Simulation summary

crystal, space group, case, theory, remark, result
Pt2Al3, "P-3m1, No. 164", -, DFT-PBE, -, density of electronic states g(E) within roughly 0.4 eV on either side of the Fermi level 0.187 states/eV per atom
RhAl, "R-3m, No. 166", -, DFT-PBEsol, doubtful, density of electronic states g(E) within roughly 0.4 eV on either side of the Fermi level 0.299 states/eV per atom
TaWSSe3, "P3m1, No. 156", "Bi substitutional on Ta (Bi(Ta)), substitution level 1/4", PBE+D3(BJ), -, density of electronic states g(E) within roughly 0.4 eV on either side of the Fermi level 0.240 states/eV per atom
W2MoC3, "P-6m2, No. 187", "P substitutional on C (P(C)) (next to 6 W), substitution level 1/12", DFT-PBE, -, density of electronic states g(E) within roughly 0.4 eV on either side of the Fermi level 0.172 states/eV per atom
CrB-type CaSi, -, -, DFT-PBEsol, -, density of electronic states g(E) within roughly 0.4 eV on either side of the Fermi level 0.425 states/eV per atom
Ti5CN4, "C2/m, No. 12", "neutral Ti-site vacancy (V(Ti)) (next to 6 N), 30-atom host supercell", WC, -, density of electronic states g(E) within roughly 0.4 eV on either side of the Fermi level 0.299 states/eV per atom
TiNbCo4, "F-43m, No. 216", "Al substitutional on Co (Al(Co)), substitution level 1/16", DFT-PBE, -, density of electronic states g(E) within roughly 0.4 eV on either side of the Fermi level 1.462 states/eV per atom; spin polarisation near the Fermi level -3.20 %; largest local magnetic moment (spin contribution) 0.155 Bohr magnetons
Ge5Sn3, Pm, "Ga substituting for Sn (site 3 of 3), 8.33% Ga", DFT-PBE, -, density of electronic states g(E) within roughly 0.4 eV on either side of the Fermi level 0.123 states/eV per atom